- monoclinic Ca2O3V (C2/m, #12), neutral Vac_Ca defect, 48-atom host supercell: DD-RSH-CAM computed ε(lowest unoccupied) − ε(highest occupied) 1.321 eV, net μ_spin per cell 0.000 μB, largest atomic spin magnetic moment 2.443 μB
- orthorhombic Al6In2Sb7Sn (Imm2, #44), middle pair: HSE06 hybrid DFT (remark: doubtful: it includes the strain energy of another functional's geometry) defect pairing energy (negative when pairing is favourable) -0.201 eV
- Pb5STe4 (C2/m), (010) surface, 9.0 Å film: r2SCAN meta-GGA E_vac − E_CBM 3.65 eV
- Rh4CuAl3 (R-3m), neutral Cu vacancy, 32-atom cell: LDA (VWN) mean density of states in a window of roughly ±0.4 eV centred on E_F 0.407 states/eV per atom
- AgNiSe3, (010)-cut slab, ~12 Å thick, indexed on the ordered crystal's axes, outermost Se replaced by Te: DFT-LDA computed band gap 0.00 eV
- orthorhombic Bi2Co2ScTa(1 1 0) (Pmn21, #31), 7.7 Å thick film: HSE03+SOC computed band gap 0.40 eV
- tetragonal Ag4AlAu5 (P4/mmm, #123): GGA-PBEsol lowest optical-branch frequency at the BZ center (negative for an imaginary mode) 30.67 cm^-1
- tetragonal Fe2NbPd (P4/mmm, #123), neutral Nb_Fe defect, pure-element reservoirs, 32-atom supercell: r2SCAN meta-GGA E_form 0.36 eV
- NiS6Ta2, neutral V_S defect (next to 1 Ni and 2 Ta) in a sheet, pure-element reservoirs, 27-atom supercell: r2SCAN meta-GGA E_form 2.45 eV
- Mg3Ag4Al (R-3m): HISS mean density of states in a window of roughly ±0.4 eV centred on E_F 0.222 states/eV per atom
- triclinic CdGe2O5 (P-1, #2), Bi_Cd defect, site fraction 1/4: r2SCAN+rVV10 (remark: doubtful: it includes the strain energy of another functional's geometry) energy of substitution 2.14 eV
- trigonal Cd4Se5TeZn2 (P3m1, #156), neutral Cd_Zn defect (next to 4 Se), 36-atom host supercell: HSE06 hybrid DFT mean outward relaxation of the nearest neighbours around the defect 0.141 Å, largest host-atom relaxation distance 0.149 Å